DFT results

When Zr6PtSn in Pm-3 is calculated with r2SCAN, the density of electronic states g(E) within roughly 0.2 eV on either side of the Fermi level is 0.954 states/eV per atom, the G_Hill is 49.98 GPa, the isotropic Young's modulus in the Voigt–Reuss–Hill (VRH) scheme is 131.6 GPa, the single-crystal elastic constant C11 is 219.1 GPa, the single-crystal elastic constant C12 is 69.46 GPa and the single-crystal elastic constant C44 is 37.94 GPa. When Gd3O7Sb in No. 63 is calculated with r2SCAN, the magnetization M is 1.91 μB per atom. When Br14C20N4 in No. 2 (under an applied pressure of 3 GPa) is calculated with r2SCAN (remark: doubtful), the hole effective mass (harmonic mean over directions) is 1.974 m₀. We ran r2SCAN on B2 MnNi in No. 221 (+2% [001] uniaxial strain, lateral dimensions fixed) and found that its calculated E_g is 0.00 eV. Experiment gives unstrained MnNi (L1_0, P4/mmm) a band gap of 0 eV (a metal, no gap).